First-principles data

When Pt5InGe [P4/mmm] (+1.5% biaxial strain in the (001) plane, other dimensions held) is calculated with r2SCAN+SOC, the computed E_gap is 0.00 eV. We ran DFT (PBEsol) on LuTe [P63/mmc] and found that its computed E_gap is 0.00 eV. We ran DFT (PBEsol) on Na4Si3Ge [Pmm2] (on the lattice of Na4Ga3Ge) and found that its computed E_gap is 0.00 eV. We ran DFT (LDA) on Cd3Hg2S5 (cadmium mercury sulfide) [Imm2] and found that its computed E_gap is 0.27 eV. We ran v2-sregTM on MnPdN2 (manganese palladium nitride) [I-42d] (ε_[100] = -1.2%, uniaxial) and found that its computed E_gap is 0.00 eV. We ran HISS on Sc3GaO (scandium gallium oxide) [Pm-3m] and found that its computed E_gap is 0.00 eV. We ran MS-B86bl on intermetallic CoRh [Pnma] and found that its computed E_gap is 0.00 eV. We ran vdW-DF3-opt1 on C6N6Te3 [P21/m] (in the C6N6Se3 lattice) (remark: doubtful: the k-points may have missed a band edge, or a crossing of bands) and found that its computed E_gap is 0.41 eV. When intermetallic Ta2CoAl4 [Cm] is calculated with DFT (PBEsol), the computed E_gap is 0.00 eV. We ran BEEF-vdW on intermetallic Co2Pt [Cm] and found that its computed E_gap is 0.00 eV. When K3AlF6 (potassium aluminum fluoride) [I4/m] (in the Rb3AlF6 lattice) is calculated with hybrid DFT (HSE06), the computed E_gap is 8.00 eV. We ran DFT (r2SCAN) on intermetallic Zr4PtGa [I422] and found that its computed E_gap is 0.00 eV. When Mg4Ag2Au4InHg [P2/m] is calculated with hybrid DFT (HSE06), the computed E_gap is 0.00 eV. We ran hybrid DFT (HSE06) on intermetallic PtPd4Cu3 [Pmmm] and found that its computed E_gap is 0.00 eV. We ran r2SCAN+D3(BJ) on C8H4N2S2 [P21/c] (at a pressure of 4.5 GPa) and found that its computed E_gap is 2.69 eV. When CrAu4 [I4/m] is calculated with PBEsol+DMFT, the computed E_gap is 0.00 eV. We ran hybrid DFT (HSE06) on NiAs-type NbS [P63/mmc] (-1.5% uniaxial strain along [11-20]) and found that its computed E_gap is 0.00 eV. We ran DFT (LDA) on intermetallic TiRuAl5 [P4/mmm] and found that its computed E_gap is 0.00 eV. We ran rev-vdW-DF2 on Y3ScGa4O12 [Pm] (on the lattice of Y3ScAl4O12) and found that its computed E_gap is 4.96 eV. We ran WC on LiBGeS4 [I-4] and found that its computed E_gap is 2.51 eV. When scheelite HfGeO4 is calculated with r2SCAN0, the computed E_gap is 7.37 eV. When intermetallic Sc4Ru2NiGa [R-3m] is calculated with hybrid DFT (HSE06), the computed E_gap is 0.00 eV. When La4FeCuCo2Ge8 [Cm] (under biaxial strain of -4.5% in the (001) plane) is calculated with MS-B86bl, the computed E_gap is 0.00 eV. When M'-LuTaO4 is calculated with hybrid DFT (HSE06), the computed E_gap is 5.68 eV.